First-principles data

Q: What does PBE0 give for YScO3 (space group P3m1)?
A: The computed electronic band gap is 6.0 eV.
In the lab, YScO3 (amorphous) shows a band gap of 6.0 eV (film).

Q: What does rev-vdW-DF2 give for NbW2S6 (space group P-3m1) (at 3 GPa)?
A: The average volume per atom is 17 A^3/atom.

Task: estimate the r²SCAN result for Hg2 La1 (space group P6/mmm, no. 191) (under biaxial strain of -3% in the (0001) plane) (remark: doubtful).
Answer: E(ε) − E(0) 19.20 meV/atom

Q: What does SevenNet-0 (machine-learned potential) give for Mo2 Ru3 (space group R3̄m, no. 166) (under biaxial strain of +1% in the (101̄0) plane)?
A: The average volume per atom is 15 A^3/atom.

Task: estimate the SevenNet-l3i5+D3(BJ) (machine-learned potential) result for bismuth orthotantalate (space group Cmc2₁, no. 36) (uniaxial [100] strain of +1.5%).
Answer: E(ε) − E(0) 3.252 meV/atom and uniaxial stress (tension positive) 4.952 GPa

Task: estimate the MS2 result for C1 Hf3 N3 Ti1 (space group P4mm, no. 99) (ε_biax = +2% in the (110) plane, all other strains zero).
Answer: density of states within about 0.2 eV of the Fermi energy 0.315 states/eV per atom

Task: estimate the HSE06@PBE result for Al1 Ga5 N6 (space group P3m1, no. 156) (ε_biax = -3.6% in the (101̄0) plane, all other strains zero).
Answer: computed minimum direct band gap 3.726 eV

Task: estimate the GGA-PBEsol result for Al1 Bi2 Fe1 O6 (space group R3, no. 146) (remark: not the ground state; doubtful).
Answer: directional harmonic mean hole mass ⟨1/mh*⟩⁻¹ 4.073 m0

Q: What does GGA-PBEsol give for Mn1 Mo1 S3 (space group P2₁/m, no. 11) (keeping the TiMoS₃ lattice)?
A: The net magnetic moment μ is 0.5 μB per atom.

Task: estimate the GGA-PBE result for WCr3N4 (space group P-6m2) (-0.8% biaxial strain in the (11-20) plane) (remark: doubtful).
Answer: average volume per atom 9 A^3/atom

Task: estimate the GGA-PBE result for YAuAl (space group F-43m).
Answer: mass density 7.213 g/cm³, mean nearest-neighbor separation 2.860 Å, a-axis length 6.605 Å and mean distance d_avg of the 4 nearest atoms from the Y site 2.860 Å

Task: estimate the HSE03 result for B4N3Sb (space group Pmm2).
Answer: computed electronic band gap 0.0 eV

Task: estimate the WC result for Cd1 Hg1 S1 Te1 (space group P3m1, no. 156).
Answer: computed electronic band gap 0.0 eV

Task: estimate the HSE result for As1 In2 P1 (space group Pmm2, no. 25).
Answer: computed minimum direct band gap 0.640 eV

Q: What does GGA-PBE give for As2 Ge1 S2 Te2 (space group Imm2, no. 44)?
A: The heat of formation is 0.0 eV per atom.

Task: estimate the PET-OMAD-S+D3(BJ) (machine-learned potential) result for Hf1 S8 Sn3 (space group P2/m, no. 10) (under biaxial strain of -0.5% in the (001) plane).
Answer: E(ε) − E(0) 0.434 meV/atom and mean biaxial stress (tension positive) -0.671 GPa